Within r²SCAN with spin–orbit coupling, AgMnSe₂ (space group No. 156) is found to have a magnetic anisotropy constant of -0.15 MJ/m³ and a magnetic anisotropy energy of -0.080 meV per magnetic atom. Fe₆GaB₂ (space group No. 71) was studied in r²SCAN with spin–orbit coupling, where its magnetic anisotropy constant equals 0.29 MJ/m³, its magnetic anisotropy energy equals 0.028 meV per magnetic atom, its magnetic anisotropy field equals 0.41 T, its magnetic hardness parameter equals 0.34 and its bound on the energy product equals 451 kJ/m³. Within r²SCAN with spin–orbit coupling, ThCo2As2 (space group P4/nmm) is found to have a magnetic anisotropy constant of -0.31 MJ/m³ and a magnetic anisotropy energy of -0.16 meV per magnetic atom. Within r²SCAN with spin–orbit coupling, TiMnCu₄Zn₂ (space group No. 123) is found to have a magnetic anisotropy constant of -0.18 MJ/m³ and a magnetic anisotropy energy of -0.12 meV per magnetic atom. Within r²SCAN with spin–orbit coupling, Co₅PdPt₆ (space group No. 65) is found to have a magnetic anisotropy constant of 5.81 MJ/m³, a magnetic anisotropy energy of 1.2 meV per magnetic atom, a magnetic anisotropy field of 16 T, a magnetic hardness parameter of 2.94 and a bound on the energy product of 169 kJ/m³. Ti₄TaFe (space group No. 12) was studied in r²SCAN with spin–orbit coupling, where its magnetic anisotropy constant equals 0.11 MJ/m³ and its magnetic anisotropy energy equals 0.062 meV per magnetic atom. Within r²SCAN with spin–orbit coupling, Zr₂Ni₉Zn (space group No. 123) is found to have a magnetic anisotropy constant of 0.068 MJ/m³ and a magnetic anisotropy energy of 0.063 meV per magnetic atom. V₁₂CrGa₃ (space group No. 47) was studied in r²SCAN with spin–orbit coupling, where its magnetic anisotropy constant equals 0.021 MJ/m³, its magnetic anisotropy energy equals 0.0095 meV per magnetic atom, its magnetic anisotropy field equals 0.24 T, its magnetic hardness parameter equals 0.74 and its bound on the energy product equals 10 kJ/m³. TiCrB₃ (space group No. 63) was studied in r²SCAN with spin–orbit coupling, where its magnetic anisotropy constant equals 0.21 MJ/m³ and its magnetic anisotropy energy equals 0.056 meV per magnetic atom. V5Fe3 (space group P4/mmm) was studied in r²SCAN with spin–orbit coupling, where its magnetic anisotropy constant equals 0.056 MJ/m³ and its magnetic anisotropy energy equals 0.0045 meV per magnetic atom. V₂CoIr₉ (space group No. 123) was studied in r²SCAN with spin–orbit coupling, where its magnetic anisotropy constant equals -2.16 MJ/m³ and its magnetic anisotropy energy equals -2.2 meV per magnetic atom. Within r²SCAN with spin–orbit coupling, Gd₂GeI₂ (space group No. 164) is found to have a magnetic anisotropy constant of 0.11 MJ/m³ and a magnetic anisotropy energy of 0.060 meV per magnetic atom. Mg₂MnGa₃ (space group No. 63) was studied in r²SCAN with spin–orbit coupling, where its magnetic anisotropy constant equals 0.038 MJ/m³ and its magnetic anisotropy energy equals 0.024 meV per magnetic atom. Rb₂GaWF₆ (space group No. 225) was studied in r²SCAN with spin–orbit coupling, where its magnetic anisotropy constant equals -0.0005 MJ/m³ and its magnetic anisotropy energy equals -0.0006 meV per magnetic atom. Within r²SCAN with spin–orbit coupling, Fe₂Co₄Zn₂C (space group No. 139) is found to have a magnetic anisotropy constant of 0.21 MJ/m³, a magnetic anisotropy energy of 0.021 meV per magnetic atom, a magnetic anisotropy field of 0.44 T, a magnetic hardness parameter of 0.43 and a bound on the energy product of 260 kJ/m³. Fe2TaS3 (space group P21/m) was studied in r²SCAN with spin–orbit coupling, where its magnetic anisotropy constant equals 0.46 MJ/m³, its magnetic anisotropy energy equals 0.16 meV per magnetic atom, its magnetic anisotropy field equals 2.2 T, its magnetic hardness parameter equals 1.43 and its bound on the energy product equals 56 kJ/m³. Within r²SCAN with spin–orbit coupling, BaCoRhAs₂ (space group No. 119) is found to have a magnetic anisotropy constant of 0.13 MJ/m³ and a magnetic anisotropy energy of 0.083 meV per magnetic atom. Within r²SCAN with spin–orbit coupling, Zr2Co2Au (space group P4/mbm) is found to have a magnetic anisotropy constant of 0.24 MJ/m³ and a magnetic anisotropy energy of 0.060 meV per magnetic atom. Within r²SCAN with spin–orbit coupling, SrCaMnSe3 (space group Cmcm) is found to have a magnetic anisotropy constant of 0.048 MJ/m³ and a magnetic anisotropy energy of 0.047 meV per magnetic atom. Zr₆MnP₂ (space group No. 189) was studied in r²SCAN with spin–orbit coupling, where its magnetic anisotropy constant equals 0.074 MJ/m³ and its magnetic anisotropy energy equals 0.079 meV per magnetic atom. ScZrCo2Al (space group Imm2) was studied in r²SCAN with spin–orbit coupling, where its magnetic anisotropy constant equals 0.094 MJ/m³ and its magnetic anisotropy energy equals 0.023 meV per magnetic atom. VAu₈ (space group No. 139) was studied in r²SCAN with spin–orbit coupling, where its magnetic anisotropy constant equals 0.11 MJ/m³ and its magnetic anisotropy energy equals 0.10 meV per magnetic atom. BaFe₂Al₃ (space group No. 63) was studied in r²SCAN with spin–orbit coupling, where its magnetic anisotropy constant equals 0.19 MJ/m³ and its magnetic anisotropy energy equals 0.070 meV per magnetic atom. Ti₂VGe (space group No. 123) was studied in r²SCAN with spin–orbit coupling, where its magnetic anisotropy constant equals 0.44 MJ/m³ and its magnetic anisotropy energy equals 0.17 meV per magnetic atom. Within r²SCAN with spin–orbit coupling, Cu₂MnSe₄ (space group No. 74) is found to have a magnetic anisotropy constant of 0.050 MJ/m³, a magnetic anisotropy energy of 0.043 meV per magnetic atom, a magnetic anisotropy field of 0.54 T, a magnetic hardness parameter of 1.07 and a bound on the energy product of 11 kJ/m³. Zr₆MnAg (space group No. 139) was studied in r²SCAN with spin–orbit coupling, where its magnetic anisotropy constant equals 0.051 MJ/m³ and its magnetic anisotropy energy equals 0.054 meV per magnetic atom. HfFeIr (space group No. 74) was studied in r²SCAN with spin–orbit coupling, where its magnetic anisotropy constant equals 0.30 MJ/m³ and its magnetic anisotropy energy equals 0.088 meV per magnetic atom. Within r²SCAN with spin–orbit coupling, ordered FeGa₀.₂₅Al₀.₇₅ (space group No. 47) is found to have a magnetic anisotropy constant of 0.019 MJ/m³ and a magnetic anisotropy energy of 0.0030 meV per magnetic atom. Within r²SCAN with spin–orbit coupling, Y₂MnCo (space group No. 160) is found to have a magnetic anisotropy constant of -0.41 MJ/m³ and a magnetic anisotropy energy of -0.12 meV per magnetic atom. SrCrCoP₂ (space group No. 119) was studied in r²SCAN with spin–orbit coupling, where its magnetic anisotropy constant equals 0.10 MJ/m³ and its magnetic anisotropy energy equals 0.028 meV per magnetic atom. MnFeSi2 (space group P4/mmm) was studied in r²SCAN with spin–orbit coupling, where its magnetic anisotropy constant equals -0.051 MJ/m³ and its magnetic anisotropy energy equals -0.013 meV per magnetic atom. Within r²SCAN with spin–orbit coupling, Hf2Fe3Zn (space group P63/mmc) is found to have a magnetic anisotropy constant of 2.24 MJ/m³ and a magnetic anisotropy energy of 0.41 meV per magnetic atom.